Computed values

Si at the Σ3 (112)[1-10] symmetric tilt grain boundary (coherent twin) in bcc W, solute coverage of 1.36 nm⁻² by DFT (PBEsol) (remark: the same calculation in r2SCAN missed its lab check) => segregation energy at the most stable site, relative to the most stable site in bulk W (negative = bound) -0.34 eV
Si diffusion along the coincidence interface of W(001) with TiN(001), matched at 8:9 surface cells, rotated by 45°, TiN strained by -0.2% and -0.2% by r2SCAN meta-GGA (remark: this method missed its lab check; an idealized interface) => segregation energy relative to the most stable site in bulk W (negative = favourable) -1.91 eV